With HSE, we obtain for PTaO4 (No. 8) an average distance from the P site to its 4 nearest neighbors of 1.834 Å.
With r²SCAN, we obtain for Ga2AlPTe3 (No. 8) an average distance from the P site to its 4 nearest neighbors of 2.423 Å.
With r²SCAN, we obtain for TlPF4 (C2) an average distance from the P site to its 4 nearest neighbors of 1.702 Å.
Calculations on CdPO2Cl (No. 11) with r²SCAN yield an average distance from the P site to its 4 nearest neighbors of 1.823 Å.
Calculations on In5Al3P8 (No. 8) with HSE yield an average distance from the P site to its 4 nearest neighbors of 2.486 Å.
Calculations on Zn2HgPI3 (No. 6) with r²SCAN yield an average distance from the P site to its 4 nearest neighbors of 2.362 Å.